Simulation summary

SiO2 on GaN(1-100), Ga atom (bonded to 3 N at 1.85 to 1.88 Å; 2.4 Å from the defect's centre; 4.6 Å into the GaN from the interface) (the lower in binding energy of 2 such) at an N vacancy (charge +3; 3.4 Å into the GaN from the interface) in a stack / HSE06 (remark: one small model of the interface) / ground-state Ga partial charge from intrinsic atomic orbitals: 0.89 e